Computed values

| compound | space group | system | method | remark | result |
|---|---|---|---|---|---|
| Zr interstitial in a-WSi2 | - | initially placed in the largest voids and relaxed, averaged over sites | PBEsol on r2SCAN geometries | not checked against measurements; a learned potential made the glass; the glass settled further at some sites | E_sol vs. bulk Zr -1.24 eV |
| Pd | Fm-3m | F trapped at a vacancy, F next to 12 Pd, including the vacancy's formation, F taken from HF with release of H2 | RPBE on rescaled r2SCAN geometries | not checked against measurements; run without spin, though r2SCAN would give the crystal moments | solution energy E_sol excluding zero-point energy 2.87 eV; solution energy E_sol with r²SCAN ZPE 2.78 eV |
| Mo3Si | Pm-3n | Rh_Mo defect, element-rich limits at μi = μi(pure element) or where a vacancy formation energy reaches zero, other compounds neglected | RPBE on r2SCAN geometries | not checked against measurements | Rh impurity formation energy in the Mo-rich limit, referenced to bulk Rh 0.63 eV; Rh impurity formation energy in the Si-rich limit, referenced to bulk Rh 0.22 eV |
| ZrSi2 | Cmcm | Cl_i defect, lowest-energy site, Cl referenced to HCl with H2 as by-product | PBEsol on rescaled r2SCAN geometries | not checked against measurements | solution energy E_sol excluding zero-point energy 4.79 eV; solution energy E_sol with r²SCAN ZPE 4.79 eV |